Calculated properties

Si2N2O (space group Cmc21), Co on Si's site, charge -2, spin 3/2, about C1 symmetry, nucleus: Co with 1 O at 1.87 Å and 3 N at 1.95 to 1.96 Å, part of the defect and with the most spin by HSE06 (remark: not checked against measurements) -> ⁵⁹Co NQCC 49.0 MHz, ηQ 0.13
Ge–Si oxidation by H2SO5(aq) in SiGe modeled as the GeH2(OH)-SiH3 cluster, 3 more explicit waters, c(etchant) = 1 mol/L, etchant preassembled, oxidation in multiple steps by PBE0-D3(BJ)/SMD//B3LYP-D4 (remark: this method missed its lab check) -> G(reactant complex) − G(separated reactants) at 25 °C 8.0 kJ/mol, ΔG(INT) vs. separated reactants (bond intact, 25 °C) 69.1 kJ/mol, Gibbs energy of the second transition state relative to the separated reactants (Ge-O forms, Ge-Si breaks, O-O breaks and H transfer, 25 °C) 77.0 kJ/mol, relative free energy of the product complex (PC) at 25 °C, with the sum of the isolated reactants set to zero -436.6 kJ/mol
a-InGaZnO (In:Ga:Zn = 2:1:3), Zn atom (bonded to 4 O; 3.75 Å from the defect) at an O vacancy holding two H (charge +2; as one H on metal and a hydroxyl; the missing O was bonded to 2 In and 2 Zn; nearest metals In at 2.1 Å, In at 2.2 Å, Zn at 2.6 Å, Zn at 3.1 Å and Zn at 3.2 Å) by HSE06 on r2SCAN geometries (remark: such values missed their lab check; a learned potential made the glass) -> ⁶⁷Zn quadrupole coupling C_Q (eQV_zz/h) -28.3 MHz
Pd2Si (space group P-62m), Mg diffusing by the vacancy mechanism, substitutional on the Pd site, paired with V_Pd by optB86b-vdW on r2SCAN geometries (remark: not checked against measurements; the whole cell distorts, so it may depend on the cell's size; activation energies built on it missed their lab check) -> in-plane migration barrier, (001) plane 1.35 eV, upper bound on the 3D migration barrier 1.56 eV, peak energy of the highest impurity–vacancy exchange step, measured from the most strongly bound impurity–vacancy pair 0.64 eV
amorphous In-Zn oxide (In:Zn = 1:2), O atom (neighbours Zn at 2.02 Å (which has 4 O), Zn at 2.06 Å (4 O), Zn at 2.08 Å (4 O), In at 2.13 Å (5 O); 2.32 Å from the defect) at an O vacancy (charge +2; the missing O was bonded to 3 In and 2 Zn; nearest metals Zn at 2.2 Å, In at 2.4 Å, In at 2.4 Å, Zn at 2.4 Å and In at 2.6 Å), 1 eV broadening, energy scale calibrated to ZnO's measured peak by LAK with a full core hole on r2SCAN geometries (remark: such values missed their lab check; a learned potential made the glass) -> O K-edge absorption onset at a cross section of 0.25 Mb 531.61 eV, center of gravity of the O K-edge absorption from 528 to 548 eV 538.46 eV, position of the 1st of 2 absorption peaks at the O K edge 533.7 eV, hν at the 2nd of 2 O K-edge absorption maxima 544.7 eV
freestanding nanosheet of polar Pmn2_1-phase HfO2 with (011) faces and 5 cation layers, indexed on a 3.4 × 5.1 × 3.8 Å cell, at -1.5% biaxial strain, bare, faces named by its polarization as cut by r2SCAN+rVV10 (remark: not checked against measurements; the film left that phase as it relaxed, and what it became depends on the search) -> slab excess energy over the equally strained bulk, divided by the combined area of both faces 1.177 J m-2, energy difference ΔE relative to the undeformed monoclinic (P21/c) bulk crystal 438.5 meV per cation, E_vac(P+ face) − E_vac(P− face) 0.00 eV
SiO2/GaN system (polar GaN orientations), O atom (bonded to 1 Si at 1.60 Å and 1 Ga at 1.82 Å with an angle of 126°; 2.5 Å from the defect's centre; 0.9 Å into the amorphous SiO2 from the interface at the Ga face (0001) of GaN) at a Ga dangling bond (backed by three N) with added OH (charge 0; 0.4 Å into the amorphous SiO2 from the interface at the Ga face (0001) of GaN) in a stack by r2SCAN ΔSCF on HSE06 geometries (remark: atoms' shifts narrowly missed their lab check; one small model of the interface) -> O 1s CLS vs. mean BE inside defect-free a-SiO2 -1.28 eV
otherwise H-passivated (110) surface of Si, band of the antisymmetric deformation of SiH3 bonded to Si (2 modes per cell) at the reacting site after the step SiH3CH3(g) → SiH3* + CH3* (at two bonded surface atoms (bare Si and bare Si)), 1.3 nm² supercell by PBEsol (remark: not checked against measurements; the product may have lower forms) -> per-cell infrared absorption intensity for light polarized normal to the surface 3.4 km/mol